Calculations on an O atom (bonded to 1 In, 1 Ga and 1 Zn at 1.81 to 2.11 Å) in amorphous 2:2:1 indium-gallium-zinc oxide (melt-quench model no. 1, without defects) with HSE06 on r2SCAN geometries (remark: such values missed their lab check; a learned potential made the glass) yield a ¹⁷O quadrupolar coupling constant C_Q of 6.36 MHz.